Computed values

Crystal & Symmetry & System & Functional & Ionization energy [eV] \\
\hline
monoclinic CaZnAs & C2/m, #12 & (010) facet, 4.2 Å film & r²SCAN & 3.14 \\